Simulation summary

DFT-PBEsol run on Mo substituting for Cu at the Σ5 (310)[001] symmetric tilt grain boundary in θ-CuAl2, solute coverage of 1.1 nm⁻² (remark: not checked against measurements; may include another fault beside the boundary; a lower, rearranged form isn't counted) finished: E_seg at the most stable site vs. the same site type in bulk CuAl2 (negative if bound) = 0.03 eV